surface reaction SiH$_{2}$Cl$_{2}$* → SiHCl$_{2}$* + H* over NiSi(111) (Ni/Si termination) at a Me-amd coverage of 1.9 per nm², 1.54 nm² cell, Me-amd: N,N'-dimethylacetamidinate
functional: harmonic transition-state theory on optB88-vdW//rev-vdW-DF2
remark: the same calculation in rev-vdW-DF2 missed its lab check on clean surfaces' barriers; the barrier may be too high, as the path starts above the reactants' lowest state; the layer rearranges into a higher form than its reference, and a lower one may exist; the search may have missed a lower arrangement of the layer; the saddle is mainly another motion than the bond's breaking
log10 of the reactive uptake coefficient at 300 °C, excluding site blocking by the layer: -2.3